Calculated properties

Within r2SCAN+rVV10, Y2Pt5P2 (P4/mmm) is found to have a formation energy of -1.1 eV/atom.